DFT results

Formula & Symmetry & System & Functional & Remark & Result & measured \\
\hline
YCI & - & two-dimensional (2D) nanosheet, uniaxially strained by +3% along a shortest lattice vector, transverse dimensions unchanged & PBE & - & average distance from each atom to its closest neighbor 2.264 Å; separation of the outermost nuclei along the surface normal 6.878 Å; shortest C–neighbor distance in the first coordination shell 1.325 Å; maximum first-shell C–neighbour separation r_max 1.325 Å & - \\
CuAu-ordered Ga₂AsSb & P-4m2 & +3% equibiaxial strain in (001), other strain components zero & PET-OMat-S (machine-learned potential) & without LO-TO splitting & highest Γ-point phonon frequency 213 cm^-1 & - \\
Ta₂O₅ & Pmmn & biaxially strained by +0.75% in the (001) plane & PET-OMat-S (machine-learned potential) & - & ΔE vs. the undeformed cell 2.578 meV per atom; mean in-plane stress (negative in compression) 3.921 GPa & - \\
low cristobalite (SiO₂) & - & - & non-SCC DFTB (tight binding) & - & lowest zone-center optical phonon frequency (negative if imaginary) 35.43 cm^-1 & - \\
MnIn₂GeTe₅ & P3m1 & - & rev-vdW-DF2 & - & density of states within about 0.2 eV of the Fermi energy 0.435 states/eV per atom; spin polarization P close to the Fermi level 11.33 %; maximum site-projected spin moment 3.890 Bohr magnetons & - \\
Zr₃N₂ & R-3c & - & RPBE & - & density of states within about 0.2 eV of the Fermi energy 0.419 states/eV per atom & - \\
NiFe & P2/m & +2.25% shear strain between [100] and [010] & PBE & - & average distance from each atom to its closest neighbor 2.490 Å; shortest Ni–neighbor distance in the first coordination shell 2.484 Å; maximum first-shell Ni–neighbour separation r_max 2.580 Å & - \\
HfZrAs2P2 & Pm & -2.4% uniaxial strain along [100] & PET-MAD-S 1.6 (machine-learned potential) & - & ΔE vs. the undeformed cell 5.643 meV per atom; σ_uniaxial (tensile > 0) -4.263 GPa & - \\
NbHfO₄ & Cmmm & - & PBE & - & average volume per atom 12 Å3/atom & - \\
LiTaO3 & Cmcm & - & HSE06 & - & calculated electronic band gap 5.3 eV & LiTaO3 (R3c): band gap 4.7 eV \\
Rb3Na2Br5 & I4/mmm & +4.5% biaxial strain in the (001) plane & RPBE & - & effective mass of electrons 0.43 m0 & - \\
AlBNSb & P3m1 & - & r²SCAN+rVV10 & doubtful & mean Fermi velocity ⟨vF⟩ 9.835 10⁵ m/s & - \\